| Formula | Functional | Density [g/cm³] | E_coh [eV/atom] | DOS at the Fermi level [per eV per atom] | experimental value |
|---|---|---|---|---|---|
| rock-salt ZrN | r²SCAN | 7.25 | 7.18 | 0.325 | density 7.32 g/cm³ (fcc), cohesive energy 7.48 eV per atom (NaCl type) |